First-principles data

According to harmonic transition-state theory on rev-vdW-DF2, the reaction Rh(EtCp)(cod)* → Rh(cyclo[CH2CH2CHCHCH2CHCHCH])(EtCp)* + H* on Rh(111) precovered with 5.7 NH per nm² (1.57 nm² cell, cod: 1,5-cyclooctadiene) (remark: this method missed its lab check on clean surfaces' barriers; any barrier to entering the layer is left out; may be too fast, as any rise to the separated fragments isn't counted) has a log10 of the reactive sticking coefficient at 300 °C, neglecting site blocking by the layer of -5.2. According to harmonic transition-state theory on r²SCAN+rVV10//rev-vdW-DF2, the bond-breaking step HCHO* → HCO* + H* on iodine-precovered molybdenum (110), 6.2 I nm⁻² (1.12 nm² cell) (remark: the same calculation in rev-vdW-DF2 missed its lab check on clean surfaces' barriers; any barrier to entering the layer is left out) has a log10 of the reactive sticking coefficient at 300 °C, neglecting site blocking by the layer of 0.0.